First-principles data

ωB97X-D3(BJ) run on gaseous Se(NMe2)⁺, singlet, cation of: (dimethylamido)selenium finished: Hirshfeld charge on the Se atom = 0.46 e, Hirshfeld charge on the dimethylamido ligand = 0.54 e
ωB97X-D3(BJ) run on gaseous SeI4⁺, doublet, rearranged, cation of: selenium tetraiodide finished: Hirshfeld charge on the Se atom = 0.25 e, least positive Hirshfeld charge on one I atom = 0.14 e, most positive Hirshfeld charge on one I atom = 0.21 e, Hirshfeld spin population on the Se atom = 0.51, lowest Hirshfeld spin population on one I atom = 0.01, highest Hirshfeld spin population on one I atom = 0.28
ωB97X-D3(BJ) run on gaseous Se(NMe2), name: (dimethylamido)selenium finished: Hirshfeld charge on the Se atom = -0.07 e, Hirshfeld charge on the dimethylamido ligand = 0.07 e, Hirshfeld spin population on the Se atom = 0.64, Hirshfeld spin population on the dimethylamido ligand = 0.36
ωB97X-D3(BJ) run on gaseous SeO, name: selenium monoxide finished: Hirshfeld charge on the Se atom = 0.24 e, Hirshfeld charge on the O atom = -0.24 e, Hirshfeld spin population on the Se atom = 1.29, Hirshfeld spin population on the O atom = 0.71